DFT results

- lithium iron hydroxyphosphate [P-1]: DFT-r2SCAN heat of formation -2.06 eV atom⁻¹